Calculated properties

We ran DD-RSH-CAM on Fr2NiH4 (space group #139) (external pressure of 1.5 GPa) and found that its optical absorption threshold at 10 per micron is 4.938 eV, its reflectivity R(λ = 589 nm) is 6.586 %, its refractive index at 589 nm is 1.690, its imaginary part of the refractive index at 589 nm is 0.000, its refractive index at 193 nm is 1.735 and its imaginary part of the refractive index at 193 nm is 0.309.

When MgGeS3 (space group Pnma) is calculated with r²SCANh, the optical absorption threshold at 10 per micron is 1.784 eV, the reflectivity R(λ = 589 nm) is 38.90 %, the refractive index at 589 nm is 3.950, the imaginary part of the refractive index at 589 nm is 1.165, the refractive index at 193 nm is 2.569 and the imaginary part of the refractive index at 193 nm is 1.994.

We ran mBJ on beta-CuGaO2 and found that its optical absorption threshold at 10 per micron is 2.552 eV, its reflectivity R(λ = 589 nm) is 13.31 %, its refractive index at 589 nm is 2.075, its imaginary part of the refractive index at 589 nm is 0.346, its refractive index at 193 nm is 1.772 and its imaginary part of the refractive index at 193 nm is 0.501.

When InSeO3H (space group P-1) is calculated with MGGAC, the optical absorption threshold at 10 per micron is 4.419 eV, the reflectivity R(λ = 589 nm) is 11.08 %, the refractive index at 589 nm is 1.998, the imaginary part of the refractive index at 589 nm is 0.000, the refractive index at 193 nm is 2.300 and the imaginary part of the refractive index at 193 nm is 0.902.

We ran PBEsol on CaTiP2O8 (space group #12) ((100) plane strained biaxially by +1.2%) and found that its optical absorption threshold at 10 per micron is 3.120 eV, its reflectivity R(λ = 589 nm) is 13.31 %, its refractive index at 589 nm is 2.149, its imaginary part of the refractive index at 589 nm is 0.000, its refractive index at 193 nm is 1.786 and its imaginary part of the refractive index at 193 nm is 0.344.

We ran mBJ on Rb3IrH6 (space group #225) (external pressure of 3 GPa) and found that its optical absorption threshold at 10 per micron is 5.789 eV, its reflectivity R(λ = 589 nm) is 8.256 %, its refractive index at 589 nm is 1.806, its imaginary part of the refractive index at 589 nm is 0.000, its refractive index at 193 nm is 2.837 and its imaginary part of the refractive index at 193 nm is 1.157.

We ran HSE06 on Cu2SO3 (space group #14) and found that its optical absorption threshold at 10 per micron is 3.679 eV, its reflectivity R(λ = 589 nm) is 13.74 %, its refractive index at 589 nm is 2.178, its imaginary part of the refractive index at 589 nm is 0.000, its refractive index at 193 nm is 1.940 and its imaginary part of the refractive index at 193 nm is 0.905.

We ran r²SCAN on Sr2Ca2Bi2Se (space group #139) (external pressure of 4 GPa) and found that its optical absorption threshold at 10 per micron is 1.619 eV, its reflectivity R(λ = 589 nm) is 35.72 %, its refractive index at 589 nm is 3.725, its imaginary part of the refractive index at 589 nm is 0.925, its refractive index at 193 nm is 1.127 and its imaginary part of the refractive index at 193 nm is 1.707.

When BaZrTiO5 (space group #15) (at the lattice parameters of BaZrGeO5) is calculated with r²SCAN, the optical absorption threshold at 10 per micron is 4.702 eV, the reflectivity R(λ = 589 nm) is 12.60 %, the refractive index at 589 nm is 2.100, the imaginary part of the refractive index at 589 nm is 0.000, the refractive index at 193 nm is 2.393 and the imaginary part of the refractive index at 193 nm is 0.935.

As measured, unstrained MoO3 (Pnma) has a refractive index of 2.3. When MoO3-II (+4.5% [100]/[010] shear strain) is calculated with rev-vdW-DF2, the optical absorption threshold at 10 per micron is 2.879 eV, the reflectivity R(λ = 589 nm) is 23.47 %, the refractive index at 589 nm is 2.879, the imaginary part of the refractive index at 589 nm is 0.000, the refractive index at 193 nm is 1.835 and the imaginary part of the refractive index at 193 nm is 0.958.

When α-NO2 is calculated with r²SCAN+D4, the optical absorption threshold at 10 per micron is 4.211 eV, the reflectivity R(λ = 589 nm) is 10.63 %, the refractive index at 589 nm is 1.968, the imaginary part of the refractive index at 589 nm is 0.000, the refractive index at 193 nm is 1.736 and the imaginary part of the refractive index at 193 nm is 1.800.

When Si3GeC6 (space group #8) (+2.4% [100] uniaxial strain, lateral dimensions fixed) is calculated with HSE06, the optical absorption threshold at 10 per micron is 4.237 eV, the reflectivity R(λ = 589 nm) is 22.09 %, the refractive index at 589 nm is 2.773, the imaginary part of the refractive index at 589 nm is 0.016, the refractive index at 193 nm is 3.726 and the imaginary part of the refractive index at 193 nm is 1.189.